cubic SnTe2 (110) surface in Pa-3, film thickness 7.9 Å; vdW-DF3-opt2 (remark: doubtful: the gap is so narrow that the bands may be crossed or inverted); calculated band gap: 0.0 eV
tetragonal Au5Zn4Ge in P4/mmm; DFT (PBEsol); density of states within about 0.4 eV of the Fermi level: 0.247 states/eV per atom
orthorhombic ordered Mg1.5Zn4.5Al (001) surface in Immm, film thickness 11.7 Å; HSE12s; work function: 3.9 eV
trigonal ordered ZnS0.5Se0.25Te0.25 in P3m1, V_Zn^0 (site 1 of 8), 48 atoms per supercell; rev-vdW-DF2; calculated widest gap near the Fermi level: 0.284 eV; calculated gap between filled and empty levels: 0.000 eV